GLLB-SC gives a sheet of orthorhombic Mg1 O2 Sn1 in Aem2 (3 layers) (remark: doubtful) a hole mass (harmonic mean over directions) of 0.860 m_e.
rev-vdW-DF2 predicts that a sheet of SnGeS4 in I41/a (2 layers) (remark: doubtful) has a hole mass (harmonic mean over directions) of 0.807 m_e.
AM05 gives orthorhombic Bi2 I2 S1 Se1 in Pmc2_1 (remark: doubtful: it relaxed to a cell whose proportions differ from the given one's by over 8%) a hole mass (harmonic mean over directions) of 0.852 m_e and an energy of mixing from BiSI and BiSeI in the Pnma structure of 1.902 meV/atom.
LDA predicts that hexagonal Br1 Cl3 Mg2 in P-6m2 has a hole mass (harmonic mean over directions) of 2.859 m_e.
PBE+D3(BJ) gives a sheet of trigonal Mo1 Se1 Te1 in P-3m1 (1 layer) a hole mass (harmonic mean over directions) of 0.869 m_e.
r²SCAN gives orthorhombic Hf1 O10 Sc4 Zr1 in Amm2 a hole mass (harmonic mean over directions) of 1.611 m_e.
r²SCAN predicts that orthorhombic Al1 N4 Sc2 Y1 in Pmm2 has a hole mass (harmonic mean over directions) of 0.351 m_e.
GGA-PBE gives NaLiTa2O6 in R3 a hole mass (harmonic mean over directions) of 2.646 m_e.
GGA-PBEsol predicts that monoclinic Al1 In2 N6 Sc3 in Cm has a hole mass (harmonic mean over directions) of 0.726 m_e.
r²SCAN gives Zn5S4Se in Imm2 a hole mass (harmonic mean over directions) of 0.424 m_e.
PBE+D3(BJ) predicts that a sheet of monoclinic Mo1 S6 Se2 W3 in Cm (2 layers) has a hole mass (harmonic mean over directions) of 1.063 m_e.
GGA-PBEsol predicts that monoclinic Al1 O7 Sc1 Si2 in C2 (remark: doubtful) has a hole mass (harmonic mean over directions) of 2.759 m_e.
r2SCAN+D3(BJ) gives monoclinic Al3 As4 Ga4 In1 Sb4 in Pm a hole mass (harmonic mean over directions) of 0.134 m_e.
r²SCAN predicts that monoclinic Ge1 N4 Si2 in P2_1/m has a hole mass (harmonic mean over directions) of 1.127 m_e.
GGA-PBEsol predicts that TiGe2SiO8 in Pmmn has a hole mass (harmonic mean over directions) of 1.478 m_e.
GGA-PBEsol predicts that rhombohedral Al5 As4 P1 in R3m has a hole mass (harmonic mean over directions) of 0.263 m_e, a shear modulus (Hill average) of 40.57 GPa, a Young's modulus (Hill average) of 103.1 GPa, an elastic constant C11 of 137.0 GPa and an elastic constant C12 of 48.20 GPa.